DFT results

- CoFe2Ni (space group P2/m): r2SCAN shear modulus 92 GPa, Young's modulus 239 GPa
- LaAl3C3 (space group P63/mmc): r2SCAN calculated band gap 0.00 eV